crystal; symmetry; functional; result
Zr2CuAu3Al2; P3m1; r²SCAN; "electrons per atom (filled shells, Zr 4d) 3.1; band centre from the Fermi level (filled shells, Zr 4d) -2.62 eV; electrons per atom (filled shells, Cu 3d) 9.7; band centre from the Fermi level (filled shells, Cu 3d) -3.50 eV; electrons per atom (filled shells, Au 5d) 9.5; band centre from the Fermi level (filled shells, Au 5d) -5.82 eV"
CoFe4Si; P4/mmm; r²SCAN; largest spin moment within a sphere 2.94 μB
Br4CsOU; C2/m; r2SCAN+rVV10; "mean Bader basin volume (Cs) 36.7 Å³; mean Bader basin volume (U) 17.7 Å³; mean Bader basin volume (O) 16.2 Å³; mean Bader basin volume (Br) 38.1 Å³"
CoLaSb2; P4/nmm; r²SCAN; "nearest neighbours (Co–Sb) 2.56 Å; nearest neighbours (Sb–Sb) 3.13 Å; nearest neighbours (La–Co) 3.28 Å"